First-principles data

InPbI2Br [Cm] was studied in PBEsol, where its electron band mass equals 0.45 m0.
Within PET-OMAD-S (machine-learned potential), Sc$_{2}$Te$_{3}$ [C2/c] (remark: without LO-TO splitting) is found to have a highest phonon wavenumber at q = 0 (without LO–TO splitting) of 250 1/cm.